We ran HSE06//r2SCAN+rVV10 on α-quartz SiO2(10-10) with 7.6 vicinal silanols per nm², after adsorbing 6.1 HCl per nm² (1.31 nm² cell) and found that its highest occupied state of the slab's upper half relative to the vacuum level is -8.86 eV and its vacuum-referenced CBM projected on the upper half of the slab is -1.86 eV.